Simulation summary

Compound, Space group, System, Functional, Remark, Result
tetragonal manganous bromide (MnBr₂), #125, -, PBEsol+DMFT, -, largest lasting moment of a d shell in the paramagnet 4.902 μB; largest instantaneous moment of a d shell 4.911 μB
rhombohedral mercury(II) sulfide (HgS), #160, with the lattice vectors of CdS, r²SCAN, -, mean distance to the nearest neighbour 2.546 Å; mean distance from the Hg site to its 4 nearest neighbours 2.548 Å
trigonal CV₂, #164, "+2% biaxial strain in (11-20), no Poisson relaxation", SCAN, "doubtful: the average over energy may be far from the value at the Fermi level itself, and can even change the other way", density of states within about 0.2 eV of the Fermi level 0.423 states/eV per atom
cubic KP₆, #221, -, PBEsol, -, calculated band gap 0.00 eV
orthorhombic Ta₄WMo₃, #69, -, PBEsol, -, formation energy -0.17 eV/atom
tetragonal CaGeTe₂, #123, -, r²SCAN, doubtful, calculated smallest direct gap 0.782 eV
tetragonal Ba₂Ca₄TiO₈, #139, with the lattice vectors of Ba₂Sr₄TiO₈, HSE06, -, calculated smallest direct gap 3.998 eV; median energy of the optical transitions 8.847 eV
D019 MoCo3, P63/mmc, -, r²SCAN, -, density of states within about 0.2 eV of the Fermi level 0.634 states/eV per atom; spin polarisation near the Fermi level 20.33 %; largest spin moment on one atom 0.806 μB
monoclinic C₃H₆S, #14, at p = 3 GPa, HISS, doubtful, hole mass (harmonic mean over directions) 2.444 m_e
stannite Cu2CdSiTe4, I-42m, +1.2% biaxial strain in the (110) plane, r²SCAN, -, "hole mass (harmonic mean over directions) 0.209 m_e; energy relative to the unstrained cell 2.349 meV/atom; mean in-plane stress, positive in tension 1.163 GPa"
NbW3S4Se4, P-6m2, -3% biaxial strain in the (0001) plane, r2SCAN+D3(BJ), -, "density of states within about 0.4 eV of the Fermi level 0.254 states/eV per atom; energy relative to the unstrained cell 30.60 meV/atom; mean in-plane stress, positive in tension -8.401 GPa"
tetragonal Zr₃NbCN₃, #123, -, LDA, doubtful: it includes the strain energy of another functional's geometry, formation energy -1.72 eV/atom
trigonal WSSe, #164, -, GFN1-xTB (tight binding), -, volume 17.9 Å³/atom
orthorhombic ZrNAt, #59, -, PET-MAD-S 1.6+D3(BJ) (machine-learned potential), -, volume 25.1 Å³/atom
rhombohedral BaSrZn₂, #160, -, r²SCAN, -, elastic Debye temperature 125.8 K
rhombohedral CsCrTe₂, #160, biaxially strained by +1% in the (0001) plane, WC, -, volume 31.4 Å³/atom